{"compound": "Ca4PbSeI2", "space_group": "P2/m", "method": "r²SCAN", "mass density [g cm⁻³]": 4.326, "nearest-neighbor distance averaged over all atoms [angstrom]": 3.118, "unit-cell edge length a [angstrom]": 7.781, "unit cell dimension b [angstrom]": 4.566, "unit cell dimension c [angstrom]": 8.005, "β angle of the conventional unit cell [°]": 109.1}
{"compound": "CaPbTe2", "space_group": "P4/mmm", "method": "HSE06", "mass density [g cm⁻³]": 6.193, "nearest-neighbor distance averaged over all atoms [angstrom]": 3.224, "unit-cell edge length a [angstrom]": 4.560, "unit cell dimension c [angstrom]": 6.480, "mean distance between the lead site and the 6 closest atoms [angstrom]": 3.229}
{"compound": "Hg4Se3Te", "space_group": "R3m", "method": "r²SCAN", "mass density [g cm⁻³]": 7.786, "nearest-neighbor distance averaged over all atoms [angstrom]": 2.697, "unit-cell edge length a [angstrom]": 4.448, "unit cell dimension c [angstrom]": 43.57, "mean distance between the mercury site and the 4 closest atoms [angstrom]": 2.725}
{"compound": "Rb3KCu2Sb2", "space_group": "Pm", "method": "HSE06", "mass density [g cm⁻³]": 3.870, "nearest-neighbor distance averaged over all atoms [angstrom]": 3.086, "unit-cell edge length a [angstrom]": 6.622, "unit cell dimension b [angstrom]": 6.504, "unit cell dimension c [angstrom]": 6.966, "β angle of the conventional unit cell [°]": 107.7}
{"compound": "SnS2", "space_group": "P4_2/nmc", "experiment": "SnS2 (P-3m1): density = 4.5 g/cm³ (288 to 298 K)", "method": "rVV10", "mass density [g cm⁻³]": 3.848, "nearest-neighbor distance averaged over all atoms [angstrom]": 2.461, "unit-cell edge length a [angstrom]": 3.829, "unit cell dimension c [angstrom]": 10.76, "mean distance between the tin site and the 4 closest atoms [angstrom]": 2.461}
{"compound": "MgHg2Zn2Te5", "space_group": "R3m", "system": "R3m configuration, 36% heteroatomic pairs", "method": "r²SCAN", "mass density [g cm⁻³]": 6.136, "nearest-neighbor distance averaged over all atoms [angstrom]": 2.721, "unit-cell edge length a [angstrom]": 4.504, "unit cell dimension c [angstrom]": 110.4}
{"compound": "Y4AgAuZn2", "space_group": "Pmm2", "method": "r²SCAN", "mass density [g cm⁻³]": 7.138, "nearest-neighbor distance averaged over all atoms [angstrom]": 3.073, "unit-cell edge length a [angstrom]": 3.597, "unit cell dimension b [angstrom]": 5.054, "unit cell dimension c [angstrom]": 10.12, "mean distance between the silver site and the 14 closest atoms [angstrom]": 3.323}
{"compound": "LiSmS2", "space_group": "R-3m", "method": "PBEsol", "mass density [g cm⁻³]": 4.515, "nearest-neighbor distance averaged over all atoms [angstrom]": 2.726, "unit-cell edge length a [angstrom]": 3.963, "unit cell dimension c [angstrom]": 17.96, "mean distance between the lithium site and the 6 closest atoms [angstrom]": 2.717}
{"compound": "PtNi2CuTi4", "space_group": "P4mm", "method": "r²SCAN", "mass density [g cm⁻³]": 8.378, "nearest-neighbor distance averaged over all atoms [angstrom]": 2.618, "unit-cell edge length a [angstrom]": 2.883, "unit cell dimension c [angstrom]": 13.53, "d_avg (Ti site to first-shell neighbours) [angstrom]": 2.805}
{"compound": "La2HfScGa4", "space_group": "P4/mmm", "method": "r²SCAN", "mass density [g cm⁻³]": 7.297, "nearest-neighbor distance averaged over all atoms [angstrom]": 2.957, "unit-cell edge length a [angstrom]": 5.034, "unit cell dimension c [angstrom]": 7.006, "mean distance between the hafnium site and the 8 closest atoms [angstrom]": 2.888}
{"compound": "Hg2SnSiP4", "space_group": "Aem2", "method": "r²SCAN", "mass density [g cm⁻³]": 5.968, "nearest-neighbor distance averaged over all atoms [angstrom]": 2.347, "unit-cell edge length a [angstrom]": 8.176, "unit cell dimension b [angstrom]": 8.167, "unit cell dimension c [angstrom]": 11.20}
{"compound": "Ti2MoNi", "space_group": "P4/mmm", "method": "r²SCAN", "mass density [g cm⁻³]": 7.134, "nearest-neighbor distance averaged over all atoms [angstrom]": 2.662, "unit-cell edge length a [angstrom]": 3.112, "unit cell dimension c [angstrom]": 6.019, "mean distance between the nickel site and the 14 closest atoms [angstrom]": 2.838}
{"compound": "RhAg6", "space_group": "I4/mmm", "method": "PBEsol", "mass density [g cm⁻³]": 11.02, "nearest-neighbor distance averaged over all atoms [angstrom]": 2.800, "unit-cell edge length a [angstrom]": 2.808, "unit cell dimension c [angstrom]": 28.67, "mean distance between the rhodium site and the 12 closest atoms [angstrom]": 2.796}
{"compound": "MnFe2PtPd2", "space_group": "C2/m", "method": "PBEsol", "mass density [g cm⁻³]": 11.66, "nearest-neighbor distance averaged over all atoms [angstrom]": 2.609, "unit-cell edge length a [angstrom]": 8.313, "unit cell dimension b [angstrom]": 3.858, "unit cell dimension c [angstrom]": 5.310, "β angle of the conventional unit cell [°]": 106.0}
{"compound": "CrTlF6", "space_group": "R-3", "method": "PBEsol", "mass density [g cm⁻³]": 4.833, "nearest-neighbor distance averaged over all atoms [angstrom]": 1.895, "unit-cell edge length a [angstrom]": 5.388, "unit cell dimension c [angstrom]": 15.19, "mean distance between the chromium site and the 6 closest atoms [angstrom]": 1.775}
{"compound": "W", "space_group": "Pm-3n", "system": "-1.5% uniaxial strain along [110]", "experiment": "unstrained W (β (A15), Pm-3n): density = 19 g/cm³", "method": "r²SCAN", "mass density [g cm⁻³]": 18.94, "nearest-neighbor distance averaged over all atoms [angstrom]": 2.592, "smallest first-neighbour distance of tungsten [angstrom]": 2.521, "longest W–X distance (X = first-shell neighbor) [angstrom]": 3.114, "avg. transverse strain εT [%]": 0.503}
{"compound": "RuAu2O5", "space_group": "I4mm", "method": "r2SCAN+D3(BJ)", "mass density [g cm⁻³]": 8.300, "nearest-neighbor distance averaged over all atoms [angstrom]": 1.896, "unit-cell edge length a [angstrom]": 6.012, "unit cell dimension c [angstrom]": 6.365, "mean distance between the gold site and the 4 closest atoms [angstrom]": 2.161}
{"compound": "Ti2VW3", "space_group": "P4/mmm", "method": "r²SCAN", "mass density [g cm⁻³]": 12.55, "nearest-neighbor distance averaged over all atoms [angstrom]": 2.692, "unit-cell edge length a [angstrom]": 3.120, "unit cell dimension c [angstrom]": 9.489, "mean distance between the titanium site and the 14 closest atoms [angstrom]": 2.912}
{"compound": "C4Cl3CoO4Ge", "space_group": "R3", "method": "HSE06+D3", "mass density [g cm⁻³]": 2.194, "nearest-neighbor distance averaged over all atoms [angstrom]": 1.501, "unit-cell edge length a [angstrom]": 10.06, "unit cell dimension c [angstrom]": 9.072, "mean distance between the germanium site and the 4 closest atoms [angstrom]": 2.199}
{"compound": "Ru5Al3", "space_group": "Cmmm", "method": "r²SCAN", "remark": "not the ground state", "mass density [g cm⁻³]": 8.966, "nearest-neighbor distance averaged over all atoms [angstrom]": 2.599, "unit-cell edge length a [angstrom]": 5.998, "unit cell dimension b [angstrom]": 8.494, "unit cell dimension c [angstrom]": 4.263, "d_avg (Ru site to first-shell neighbours) [angstrom]": 2.745}
{"compound": "Hf8Ru3Ni", "space_group": "P4/mmm", "method": "r²SCAN", "mass density [g cm⁻³]": 13.54, "nearest-neighbor distance averaged over all atoms [angstrom]": 2.790, "unit-cell edge length a [angstrom]": 3.235, "unit cell dimension c [angstrom]": 20.98, "mean distance between the nickel site and the 8 closest atoms [angstrom]": 2.777}
{"compound": "TiFeSi", "space_group": "P6_3/mmc", "experiment": "TiFeSi (ordered Fe2P-type superstructure, orthorhombic, Ima2): density = 5.57 g/cm³ (directly measured density)", "method": "PBEsol", "mass density [g cm⁻³]": 5.872, "nearest-neighbor distance averaged over all atoms [angstrom]": 2.433, "unit-cell edge length a [angstrom]": 4.052, "unit cell dimension c [angstrom]": 5.244, "mean distance between the silicon site and the 11 closest atoms [angstrom]": 2.577}
{"compound": "Ba3RuFe2Se9", "space_group": "P-3m1", "method": "PBEsol", "mass density [g cm⁻³]": 6.286, "nearest-neighbor distance averaged over all atoms [angstrom]": 2.644, "unit-cell edge length a [angstrom]": 6.917, "unit cell dimension c [angstrom]": 8.515, "mean distance between the selenium site and the 2 closest atoms [angstrom]": 2.450}
{"compound": "Bi2GeN2O2", "space_group": "P-3m1", "method": "r²SCAN", "mass density [g cm⁻³]": 7.523, "nearest-neighbor distance averaged over all atoms [angstrom]": 2.044, "unit-cell edge length a [angstrom]": 3.909, "unit cell dimension c [angstrom]": 9.186, "mean distance between the germanium site and the 2 closest atoms [angstrom]": 1.692}
{"compound": "YScSe", "space_group": "P4/nmm", "method": "r²SCAN", "mass density [g cm⁻³]": 5.376, "nearest-neighbor distance averaged over all atoms [angstrom]": 2.910, "unit-cell edge length a [angstrom]": 4.042, "unit cell dimension c [angstrom]": 8.048, "mean distance between the selenium site and the 9 closest atoms [angstrom]": 2.950}
{"compound": "MnNi6Sn", "space_group": "P4/mmm", "method": "r²SCAN", "mass density [g cm⁻³]": 9.150, "nearest-neighbor distance averaged over all atoms [angstrom]": 2.519, "unit-cell edge length a [angstrom]": 3.646, "unit cell dimension c [angstrom]": 7.177, "mean distance between the tin site and the 12 closest atoms [angstrom]": 2.605}
{"compound": "La2InTe", "space_group": "Pmmm", "method": "r²SCAN", "mass density [g cm⁻³]": 6.181, "nearest-neighbor distance averaged over all atoms [angstrom]": 3.272, "unit-cell edge length a [angstrom]": 4.429, "unit cell dimension b [angstrom]": 4.818, "unit cell dimension c [angstrom]": 6.550, "minimum pair distance r_min around In sites [angstrom]": 3.272}
{"compound": "VMoSe4", "space_group": "Cm", "method": "r2SCAN+D3(BJ)", "mass density [g cm⁻³]": 6.434, "nearest-neighbor distance averaged over all atoms [angstrom]": 2.483, "unit-cell edge length a [angstrom]": 12.67, "unit cell dimension b [angstrom]": 3.311, "unit cell dimension c [angstrom]": 5.759, "β angle of the conventional unit cell [°]": 98.66}
{"compound": "HfZr2NiSi4", "space_group": "Pm", "method": "r²SCAN", "mass density [g cm⁻³]": 6.638, "nearest-neighbor distance averaged over all atoms [angstrom]": 2.482, "unit-cell edge length a [angstrom]": 5.088, "unit cell dimension b [angstrom]": 3.746, "unit cell dimension c [angstrom]": 7.078, "β angle of the conventional unit cell [°]": 99.44}
{"compound": "VPt4Ni3Si4", "space_group": "Pm", "method": "r²SCAN", "mass density [g cm⁻³]": 11.92, "nearest-neighbor distance averaged over all atoms [angstrom]": 2.339, "unit-cell edge length a [angstrom]": 5.953, "unit cell dimension b [angstrom]": 3.681, "unit cell dimension c [angstrom]": 7.119, "β angle of the conventional unit cell [°]": 90.44}
{"compound": "SbF3", "space_group": "Fm-3m", "experiment": "SbF3 (Ama2): density = 4.38 g/cm³", "method": "r²SCAN", "mass density [g cm⁻³]": 6.750, "nearest-neighbor distance averaged over all atoms [angstrom]": 2.426, "unit-cell edge length a [angstrom]": 5.603, "mean distance between the antimony site and the 8 closest atoms [angstrom]": 2.426}
{"compound": "Co3PtPd3Al", "space_group": "C2/c", "method": "PBEsol", "mass density [g cm⁻³]": 11.39, "nearest-neighbor distance averaged over all atoms [angstrom]": 2.597, "unit-cell edge length a [angstrom]": 5.247, "unit cell dimension b [angstrom]": 15.21, "unit cell dimension c [angstrom]": 5.252, "β angle of the conventional unit cell [°]": 91.79}